Compound, Case, Functional, Remark, IR intensity per cell with the field normal to the surface [km/mol]
amorphous SiO2 surface model (OH coverage = 4.1 nm⁻²), "band of the bend of OH bonded to Si (mixed with the Si-O stretch of OH bonded to Si; the lower in wavenumber of 2 such; 3 modes per cell) at the reacting site after the step O-H* + HfCl4 → O-HfCl3* + HCl, slab model with a cell area of 1.5 nm²", r²SCAN+rVV10, "not checked against measurements; one small patch, and a learned potential made the glass; the product may have lower forms", 35